1. cubic AlNbO6Pb2 (Fm-3m), sheared by +1.2% between the [001] and [110] axes: r2SCAN+rVV10 energy difference ΔE with respect to the unstrained lattice 0.629 meV atom⁻¹, tangential stress 1.402 GPa
2. tetragonal Al3Cu3NbTa (P4mm), (001)-plane biaxial strain: +3%: r2SCAN lattice parameter a 3.960 Å, length of lattice vector c 7.651 Å, mass per unit volume 7.548 g/cm^3, average nearest-neighbor distance 2.653 Å, minimum first-shell distance around Cu 2.571 Å, longest Cu bond length in the first coordination shell 2.883 Å
3. orthorhombic Al4As3Sb (Pmm2): PET-OMAD-S (machine-learned potential) formation energy per atom -0.3 eV per atom
4. Mg4Hg2Se2TeS3 (C2): PBEsol formation energy per atom -0.9 eV per atom